1. Al adatom on Al-terminated Cmmm Al2Ti(001), ideal cleavage, energetically preferred termination, b > a: RPBE + transition-state theory with r²SCAN vibrations (remark: the same calculation in r2SCAN missed its lab check on pure metals' adatoms; this ideal face wouldn't be stable in equilibrium) log10 of the defect diffusion coefficient in cm²/s at 300 °C perpendicular to [100] -9.0